Simulation summary

| Crystal | Space group | Functional | Atomic volume [Å^3/atom] |
|---|---|---|---|
| Cs2TlSb | P21/m | PET-MAD-S 1.6 (machine-learned potential) | 48.7 |